DFT results

Crystal, Symmetry, Theory, Result
rhombohedral BaSr₂P₂O₈, R-3m, r2SCAN+rVV10, enthalpy of formation -3.2 eV per atom
Gd6ZnAl, P4/mmm, PBE, enthalpy of formation -0.2 eV per atom
cubic ThMnN₃, Pm-3m, r2SCAN, ρ_calc 9.82 g cm⁻³; atomization energy per atom 5.62 eV per atom; D(EF) 0.81 per eV per atom
orthorhombic GaNaO₂, Pna2₁, r2SCAN, incompressibility 82 GPa